Calculations on gaseous ScMe3⁺ (doublet, cation of: trimethylscandium) with ωB97X-D3(BJ) yield a shortest center-to-ligand Sc-C distance of 2.096 angstrom, a maximum Sc–C distance (central atom to ligand) of 2.510 angstrom, a min ∠C-Sc-C of 105 ° and a maximum bond angle θ(C-Sc-C) of 107 °.
Calculations on gaseous ScCp2(NEtMe) with PBE0-D3(BJ) yield a min. d(Sc-C) (central atom–ligand) of 2.474 angstrom, a d_max(Sc-C), center to ligand of 2.507 angstrom, a Sc-N internuclear separation (center-ligand) of 2.041 angstrom, an IAO partial charge of the central Sc atom of 1.30 e and a QTAIM atomic charge q(Sc) at the central atom of 1.86 e.
Calculations on gaseous Sc(C5Me5)3 with PBE0-D3(BJ) yield a min. d(Sc-C) (central atom–ligand) of 2.405 angstrom, a d_max(Sc-C), center to ligand of 4.138 angstrom, an IAO partial charge of the central Sc atom of 1.29 e and a QTAIM atomic charge q(Sc) at the central atom of 1.81 e.
With PBE0-D3(BJ), we obtain for gaseous Sc(allyl)3 a min. d(Sc-C) (central atom–ligand) of 2.353 angstrom, a d_max(Sc-C), center to ligand of 2.443 angstrom, an IAO partial charge of the central Sc atom of 1.35 e and a QTAIM atomic charge q(Sc) at the central atom of 1.81 e.
Calculations on gaseous ScCp2(NHMe) with PBE0-D3(BJ) yield a min. d(Sc-C) (central atom–ligand) of 2.463 angstrom, a d_max(Sc-C), center to ligand of 2.495 angstrom, a Sc-N internuclear separation (center-ligand) of 2.005 angstrom, an IAO partial charge of the central Sc atom of 1.28 e and a QTAIM atomic charge q(Sc) at the central atom of 1.85 e.
With ωB97X-D3(BJ), we obtain for gaseous ScMe2(OH)⁺ (doublet, cation of: hydroxodimethylscandium) a shortest center-to-ligand Sc-C distance of 2.107 angstrom, a maximum Sc–C distance (central atom to ligand) of 2.536 angstrom, a r(Sc-O) of 1.799 angstrom, a θ(C–Sc–C) of 106 °, a min ∠C-Sc-O of 110 ° and a largest C–Sc–O bond angle of 112 °.